Simulation summary

- otherwise hydrogen-terminated Si(111) surface, gain peak (mostly the Si-H stretch of SiH bonded to three Si) in the infrared difference spectrum (after less before, reacting groups only, field normal to the surface, 20 cm-1 line width) of the step SiH2Cl2(g) → SiH2Cl* + Cl* (at two neighbouring top atoms (bare Si and bare Si)), in-plane cell area of 1.2 nm²: r2SCAN+rVV10 (remark: not checked against measurements; the product may have lower forms) increase in infrared intensity per cell (equivalent single line of the same height) 5.9 km/mol
- OH-terminated amorphous SiO2 (4.1 OH nm⁻²), gain peak (mostly the antisymmetric Si-O stretch of O bonded to two Si) in the infrared difference spectrum (after less before, reacting groups only, field normal to the surface, 20 cm-1 line width) of the step O-H* + SiMe3(OMe) → O-SiMe2(OMe)* + CH4, in-plane cell area of 1.5 nm²: r2SCAN+rVV10 (remark: not checked against measurements; one small patch, and a learned potential made the glass; the product may have lower forms) increase in infrared intensity per cell (equivalent single line of the same height) 290 km/mol
- Ge(100)-(2×1), with one H on each dimer atom, gain peak (mostly the antisymmetric C-H stretch of CH3 bonded to N; the higher in wavenumber of 2 such) in the infrared difference spectrum (after less before, reacting groups only, field normal to the surface, 20 cm-1 line width) of the step Ge-H* + SiMe3(NMe2) → Ge-NMe2* + SiHMe3, 1.3 nm² cell: r2SCAN+rVV10 (remark: not checked against measurements; the product may have lower forms) increase in infrared intensity per cell (equivalent single line of the same height) 2.8 km/mol